DFT results

When Mo(C6H6)(CO)3* + O* → Mo(C6H6)(CO)2* + CO2* on Mo(110) is calculated with r²SCAN+rVV10//rev-vdW-DF2 (remark: this method puts whole depositions too far uphill), the ΔE_rxn (species adsorbed separately) is 1.22 eV.